Computed values

## monoclinic BaBe(PO4)F [#9]
r²SCAN results
specific isochoric heat capacity cv at T = 298 K: 0.501 J/(g K)